{"formula": "rhombohedral SrSm", "sg": "R-3m, no. 166", "case": "at the lattice parameters of CaSm", "xc": "PBEsol", "net magnetization [μB per atom]": 3.31}
{"formula": "Al2SeS", "case": "isolated sheet, isotropic in-plane strain of +3%", "xc": "r2SCAN+D4", "IP [eV]": 6.12}
{"formula": "trigonal Hf2GeSn", "sg": "P3m1, no. 156", "xc": "PET-OMat-S (machine-learned potential)", "ΔHf [eV atom⁻¹]": 0.37}
{"formula": "trigonal PbHgTe2", "sg": "P3m1, no. 156", "xc": "PET-MAD-S 1.6 (machine-learned potential)", "atomic volume [Å³/atom]": 41.3}
{"formula": "Cs-I", "xc": "LDA", "electronic DOS in a window of about ±0.2 eV centered on the Fermi energy [states/eV per atom]": 1.182, "mean magnitude of the group velocity on the Fermi surface [10⁵ m/s]": 5.627, "arithmetic mean of the Voigt and Reuss shear moduli [GPa]": 0.81, "VRH Young's modulus [GPa]": 2.17, "C11 [GPa]": 2.46, "C12 [GPa]": 2.00, "experimental value": "shear modulus 0.66 GPa (bcc), Young's modulus 1.75 GPa (298 K), C11 2.47 GPa (bcc), C12 2.06 GPa (cubic, single crystal, 78 K)"}
{"formula": "Ge2N2O", "sg": "Cc", "case": "+1% uniaxial strain along [010]", "xc": "r2SCAN", "theoretical minimum direct band gap [eV]": 3.158}
{"formula": "orthorhombic Pb3Si5", "sg": "Pmm2, no. 25", "case": "-2% (001) biaxial strain", "xc": "r2SCAN", "theoretical bandgap energy [eV]": 0.00}
{"formula": "trigonal YScGa2O6", "sg": "P-3m1, no. 164", "xc": "r2SCAN", "length of lattice vector a [Å]": 3.404, "c [Å]": 11.70, "density ρ [g cm⁻³]": 5.226, "average nearest-neighbor distance [Å]": 1.985, "shortest Ga–neighbor distance in the first coordination shell [Å]": 1.914, "maximum distance from Ga to its first-shell neighbors [Å]": 1.965}
{"formula": "La2TaSbO8", "sg": "Cm", "case": "+2% biaxial strain in the (010) plane, other dimensions held", "xc": "PBEsol", "CBM effective mass [mₑ]": 1.45}
{"formula": "tetragonal MgSnSTe", "sg": "P4/mmm, no. 123", "case": "under an applied pressure of 4 GPa", "xc": "r2SCAN", "atomic volume [Å³/atom]": 24.2}
{"formula": "K2NiF4-type Sr2VO4", "xc": "LAK", "electronic DOS in a window of about ±0.2 eV centered on the Fermi energy [states/eV per atom]": 0.271, "spin polarization near the Fermi level [%]": 98.48, "highest spin magnetic moment among all atomic sites [μB]": 0.994}
{"formula": "orthorhombic RbAuSe", "sg": "Cmcm, no. 63", "case": "+0.8% (100) biaxial strain", "xc": "PBEsol", "maximum distance from Se to its first-shell neighbors [Å]": 2.424, "out-of-plane strain normal to (100) [%]": -0.064}